Computed values

dissociation step CO(a) → C(a) + O(a) on Rh(211) with a pre-existing adlayer of 5.6 C atoms per nm², slab area 1.07 × 10⁻¹⁴ cm² per cell by harmonic transition-state theory on rev-vdW-DF2 (remark: this method missed its lab check on clean surfaces' barriers; the surface itself rearranges; the layer has a lower arrangement that the search missed; the layer rearranges into a lower form than its reference) -> log10 k_f(200 °C) in s⁻¹ -16.3, log10 k_f(300 °C) in s⁻¹ -11.4, log10 k_f(400 °C) in s⁻¹ -7.9, log10 of the backward rate constant in site⁻¹ s⁻¹ at 300 °C and unit coverages 0.2
a-Ga-Zn-O (cation ratio Ga:Zn = 5:1), H atom (of a hydroxyl; nearest O at 0.974 and 2.02 Å; its O has Ga at 1.96 Å (which has 5 O), Ga at 1.97 Å (5 O)) at interstitial H (charge -1; as a hydroxyl; nearest metals Ga at 2.4 Å, Ga at 2.5 Å, Ga at 2.5 Å, Ga at 2.7 Å and Ga at 2.9 Å) by HSE06 on r²SCAN geometries (remark: such values missed their lab check, which had only other elements; a learned potential made the glass; metals trap two of the electrons; includes a lasting rearrangement of the glass) -> C_Q (e²qQ/h) of ²H 0.264 MHz, asymmetry η_Q of the quadrupole coupling tensor 0.05
atomic O on the Si-terminated MnP-type RhSi(011) surface, axes b < a < c, the most weakly bound atom of an adsorbed layer of 10.1 O atoms/nm² (8 per cell), with the others left on the surface, most stable site by rev-vdW-DF2 (remark: the layer reconstructs the surface, and other reconstructions may be lower; metastable, as a structure with a displaced host atom lies over 1 eV lower) -> lowest of three vibrational eigenfrequencies with only the O atom free to move 266 cm^-1, O vibrational frequency (second highest of three modes, frozen lattice) 392 cm^-1, wavenumber ν̃ of the highest of three localised oxygen vibrations in a static lattice 747 cm^-1
reaction Sc(Me-amd)Cp2* → Sc(Me-amd)(Cp)* + (Cp)* on Al/Sc-terminated Al3Sc(111) precovered with 2.5 CH3CH(CH2)CH3 per nm², 2.03 nm² cell, Me-amd: N,N'-dimethylacetamidinate by rev-vdW-DF2 (remark: this method missed its lab check on clean surfaces' barriers; the barrier may be far too high, as the path may not begin at the reactant's lowest pose; the barrier may be far too high, as the top wasn't joined to the reactant; no saddle, as the path falls straight to the products) -> proposed-path barrier height above the adsorbed initial state 1.39 eV
amorphous Ga-Zn oxide (Ga:Zn = 1:5), O atom (bonded to 4 Zn at 1.93 to 2.00 Å), defect-free, quenched sample 5 by DFT-r2SCAN (remark: such values missed their lab check; a learned potential made the glass) -> nuclear quadrupole coupling constant C_Q of ¹⁷O -1.84 MHz, asymmetry η_Q of the quadrupole coupling tensor 0.32
trigonal Ni2Al3 (P-3m1), Cu-for-Ni substitution (CuNi), rich limits from the elemental reference phases or the onset of spontaneous vacancy formation, neglecting secondary compound phases by DFT-r2SCAN (remark: not checked against measurements) -> defect formation energy of dissolved Cu, Ni-rich chemical potentials, bulk Cu reference 0.79 eV, defect formation energy of dissolved Cu, Al-rich chemical potentials, bulk Cu reference -0.81 eV
quartz (SiO2) (P3221), B–S defect pair (BSi–SO), charge 0, spin 1/2, about C1 symmetry, nucleus: O with 1 B at 1.37 Å and 1 Si at 1.60 Å, 2.96 Å from the atom with the most spin by DFT-HSE06 -> isotropic ¹⁷O hyperfine constant A_iso -3.98 MHz, axial component of the ¹⁷O hyperfine tensor, (A∥ − A_iso)/2 -3.80 MHz, ¹⁷O quadrupole coupling constant -6.40 MHz, asymmetry of the EFG tensor 0.50, local spin population from Voronoi analysis 0.024 electrons, l = 0 projected spin population in the atom's PAW sphere 0.001 electrons
HfSiO4 (I41/amd), Si on Hf's site next to interstitial H, charge 0, spin 1/2, about C1 symmetry, nucleus: Hf with 8 O at 2.07 to 2.27 Å, 6.97 Å from the atom with the most spin by r²SCAN on HSE06 geometries (remark: this charge is never the stable one) -> local spin population from Voronoi analysis 0.001 electrons